When a surface W atom (bonded to 10 W, and to C and O of the adsorbate; 0.1 Å above the adsorbate-free surface's top heavy atom; one of 2 alike) beside the adsorbed product of the step CoCp(CO)2 → Co(C5H5)(CO)* + CO* on adsorbate-free W (110) facet (surface coverage 0.88 nm⁻²) is calculated with PBEsol ΔSCF on r2SCAN+rVV10 geometries (remark: its lab check passed, but had no case like this; the product may have lower forms), the core-level W 4f7/2 binding energy (from the Fermi level, calibrated to one measured line) is 31.38 eV and the core-level W 4f7/2 binding-energy shift (relative to the substrate's own line) is -0.02 eV. When an isolated pair of neutral Co and Rh atoms (lowest electronic state found, relative to the separate atoms) is calculated with scalar-relativistic PBE0 (remark: not checked against measurements), the interaction energy (0.7 Å apart) is 547.1 eV, the interaction energy (0.8 Å apart) is 309.9 eV, the interaction energy (0.9 Å apart) is 182.4 eV, the interaction energy (1 Å apart) is 109.5 eV, the interaction energy (1.1 Å apart) is 66.07 eV and the interaction energy (1.2 Å apart) is 39.63 eV. We ran HSE06 hybrid DFT on t-phase ZrO2 (P42/nmc) doped with 12.5% Gd (cation-site basis) and 6.25% F (anion-site basis) (cell and ions relaxed to zero stress, single Zr28Gd4O60F4 SQS cell) (remark: not checked against measurements; the tetragonal cell is distorted, and is tetragonal only on average) and found that its shortest edge of the pseudocubic cell is 5.138 Å, its middle edge of the pseudocubic cell is 5.138 Å and its longest edge of the pseudocubic cell is 5.242 Å. We ran r2SCAN-D4/SMD//B3LYP-D4 on Si–H bond cleavage by H2O in the Si(GeH3)2(SiH3)–H cluster model of SiGe in aqueous solution (associative mechanism, in pure water, 3 extra water molecules treated explicitly) (remark: this method missed its lab check) and found that its Gibbs energy of the reactant complex relative to the separated reactants (25 °C) is 20.4 kJ/mol, its Gibbs energy of the intermediate relative to the separated reactants (adduct, 25 °C) is 104.4 kJ/mol, its Gibbs energy of the second transition state relative to the separated reactants (Si-H breaks and 2 H transfers, 25 °C) is 118.5 kJ/mol and its Gibbs energy of the product complex relative to the separated reactants (25 °C) is -26.4 kJ/mol.